Calculations on the Ca-Cd-Sn compound Ca₃CdSn₂ in #164 with PBEsol yield a phonon-limited resistivity at 300 K of 37.6 μΩ cm.
With r2SCAN, we obtain for Y₂AlGe₂ (yttrium aluminum germanide) in #71 a phonon-limited resistivity at 300 K of 27.9 μΩ cm.
Calculations on BaCd2Zn2 in I4/mmm with PBEsol yield a phonon-limited resistivity at 300 K of 30.4 μΩ cm.